Calculated properties

NbW3Mo2 (001) (Imma), 9.0-Å-thick slab
functional: r²SCAN
WF: 4.65 eV

RhCu3Ga3 (0001) (P63/m), 10.3-Å-thick slab
functional: r²SCAN
WF: 4.70 eV

HfPtPb, (110) film, about 11 Å thick
functional: HSE06
WF: 4.16 eV

SrPtIn (001) (P213), 3.5-Å-thick slab
functional: r2SCAN+SOC
WF: 3.62 eV

BaIn2Ir4Sn4 (100) (I-42m), 10.6-Å-thick slab
functional: BLYP
WF: 3.86 eV

ScAuAg (110) (P4/mmm), 9.9-Å-thick slab
functional: r2SCAN+SOC
WF: 4.10 eV

Ca3Mg4Y2, (0001) film, about 10 Å thick (on the ordered crystal's own axes)
functional: r²SCAN
WF: 2.59 eV

Sc2RuCo (110) (P4/mmm), 6.6-Å-thick slab
functional: HISS
WF: 4.09 eV

MoRu2Co (11-20) (P-6m2), 8.1-Å-thick slab
functional: WC
WF: 3.97 eV

MoPt2Cu (110) (P4/mmm), 7.8-Å-thick slab
functional: PBEsol
WF: 5.03 eV

Ta2V2C3 (C2/m), (001) surface, 10.0 Å film
functional: r²SCAN
WF: 3.80 eV

Hf2TiTe6, neutral Ti-on-Te antisite defect (next to 3 Hf) in a sheet, 27 atoms/cell
functional: SOGGA
remark: doubtful
WF: 4.65 eV

TiPdAu2 (100) (Pmmn), 4.7-Å-thick slab
functional: WC
WF: 4.93 eV

Mg2GaAl2 (001) (P2/m), 6.9-Å-thick slab
functional: PBEsol
remark: doubtful
WF: 4.06 eV

V5Mo7 (C2/m), (100) surface, 12.9 Å film
functional: HSE06
WF: 4.65 eV

CuZnOS (11-20) (P3m1), 8.3-Å-thick slab
functional: r²SCAN
WF: 5.84 eV

TaFeTe2 (P3m1), sheet, 3 layers
functional: PBEsol+SOC
remark: doubtful
WF: 4.37 eV

HfVGe (P4/nmm), (001) surface, 21.6 Å film
functional: WC
WF: 2.98 eV

Ba2AgCu (11-20) (R3m), 6.9-Å-thick slab
functional: HSE06
WF: 2.62 eV

Sr3Bi2O (110) (Cmcm), 7.5-Å-thick slab
functional: PBEsol
WF: 2.53 eV

Sc4ZrPd5 (110) (P4/mmm), 9.1-Å-thick slab
functional: r²SCAN
WF: 3.61 eV

YNi2Ge (10-10) (P63/mmc), 10.5-Å-thick slab
functional: r²SCAN
WF: 3.39 eV

CaYS2 (11-20) (P63/mmc), 3.9-Å-thick slab
functional: PBEsol
WF: 2.77 eV

Hf2ZrCoCu2Al3 (110) (Amm2), 7.5-Å-thick slab
functional: r2SCAN+rVV10
WF: 4.01 eV